{"formula": "m-HfO2", "case": "oxygen self-interstitial (O_i), charge -1, spin 1/2, about C1 symmetry, nucleus: Hf with 7 O at 2.05 to 2.25 Å, 3.17 Å from the atom with the most spin", "xc": "HSE06 hybrid DFT", "remark": "this charge is never the stable one; the isotropic part lacks core polarization", "principal ¹⁷⁷Hf hyperfine value (smallest in size) [MHz]": -10.1, "principal ¹⁷⁷Hf hyperfine value (middle in size) [MHz]": -10.3, "principal ¹⁷⁷Hf hyperfine value (largest in size) [MHz]": -11.3}
{"formula": "Pca21-phase ZrO2 with lanthanum on 6.25% of its cation sites, 1.56% of its O sites vacant to compensate and a further 1.56% vacant without compensation", "case": "stress-free boundary conditions, one quasirandom Zr30La2O62 simulation cell, whole-cell polarization switching that swaps polar and spacer layers", "xc": "r2SCAN meta-GGA", "remark": "the same calculation in r2SCAN+rVV10 missed its lab check; real films switch at far lower fields", "intrinsic coercive field from the path's steepest slope (forward) [MV/cm]": 6.5, "intrinsic coercive field from the path's steepest slope (backward) [MV/cm]": 3.6}
{"formula": "the gas-phase protolysis Ru(EtCp)(dmpd) + N2H4 → Ru(NH2NH)(EtCp) + Hdmpd", "case": "Hdmpd: 2,4-dimethyl-1,3-pentadiene, dmpd: 2,4-dimethylpentadienyl", "xc": "transition-state theory with Eckart tunneling on r²SCAN-D4//ωB97X-D3(BJ)", "remark": "the same calculation in ωB97M-V missed its lab check on rates", "log10 of the rate constant in cm³ molecule⁻¹ s⁻¹ (100 °C, high-pressure limit)": -26.5, "log10 of the rate constant in cm³ molecule⁻¹ s⁻¹ (200 °C, high-pressure limit)": -22.3, "log10 of the rate constant in cm³ molecule⁻¹ s⁻¹ (300 °C, high-pressure limit)": -20.0, "log10 of the rate constant in cm³ molecule⁻¹ s⁻¹ (400 °C, high-pressure limit)": -19.0}
{"formula": "Ga-Zn-O in the amorphous phase (Ga:Zn at. ratio 1:5)", "case": "O atom (neighbours Ga at 1.84 Å (which has 3 O), Ga at 1.87 Å (4 O), Zn at 1.97 Å (4 O); 3.18 Å from the defect) at an O vacancy holding one H (charge 0; as H on metal; the missing O was bonded to 1 Ga and 2 Zn; nearest metals Zn at 1.8 Å, Zn at 2.1 Å, Zn at 2.7 Å, Zn at 2.8 Å and Ga at 2.8 Å)", "xc": "r2SCAN meta-GGA", "remark": "a learned potential made the glass; the structure isn't a minimum in HSE06; this form is never the stable one in HSE06", "net s spin on the atom (in its PAW sphere) [electrons]": 0.007, "net p spin on the atom (in its PAW sphere) [electrons]": 0.082}
{"formula": "amorphous InGaZnO4 (cooled at 3 K/ps)", "case": "In atom (bonded to 6 O; 2.66 Å from the defect) at interstitial H (charge +1; as a hydroxyl; nearest metals Zn at 2.4 Å, In at 2.6 Å, In at 2.7 Å, In at 2.8 Å and In at 2.8 Å)", "xc": "r2SCAN meta-GGA", "remark": "not checked against measurements; a learned potential made the glass; without the cell's charged background, about 0.2 eV higher per unit of positive charge; with the core hole its sign may differ", "initial-state In 1s binding-energy shift (relative to its element's mean in the defect-free film) [eV]": 0.22, "initial-state In 1s binding-energy shift (relative to the same atom without the defect) [eV]": 0.18}
{"formula": "gas-phase dissociative electron attachment e⁻ + HfCl2(OMe) → HfCl(OMe) + Cl⁻", "xc": "r²SCAN-D4//ωB97X-D3(BJ)", "remark": "not checked against measurements; the spin-orbit correction may lower a closed shell slightly too much", "thermochemical threshold energy at 0 K [eV]": 1.87}
{"formula": "Al(110) surface carrying 17.8 adsorbed nitrogen atoms per nm², with no termination before adsorption", "case": "surface area of 0.90 nm² per cell", "xc": "rev-vdW-DF2//r²SCAN+rVV10", "remark": "a rebuilt layer, which a real surface needn't reach; r2SCAN+rVV10 missed its lab check on level shifts", "work function [eV]": 3.54, "change in work function from the unmodified surface [eV]": -0.72}
{"formula": "α-quartz SiO2", "sg": "P3221", "case": "Y on Si's site, in its lowest form at each charge", "xc": "HSEsol", "remark": "not checked against measurements", "lowest principal value of the elastic dipole (positive if it expands the crystal) (charge -1, Fermi level at the valence band top) [eV]": -0.3, "middle principal value of the elastic dipole (positive if it expands the crystal) (charge -1, Fermi level at the valence band top) [eV]": 5.3, "highest principal value of the elastic dipole (positive if it expands the crystal) (charge -1, Fermi level at the valence band top) [eV]": 13.6}